According to revTPSS, Sn3S5Te (space group No. 156) has a computed E_g of 0.00 eV.

At the DFT (PBEsol) level, La6Cu2SiGeSe14 (space group No. 143) (-2.4% uniaxial strain along [1-100]) shows a lowest q = 0 optical phonon frequency ν_opt (minus sign if imaginary) of 43.31 cm⁻¹.

According to DFT (PBEsol), HfTiWC2 (space group R3m) has a volume per atom of 12.3 Å³ per atom.

At the hybrid DFT (HSE06) level, ordered Ba0.25Sr0.75O (space group No. 221) (-2% biaxial strain in the (001) plane) shows a volume per atom of 17.7 Å³ per atom.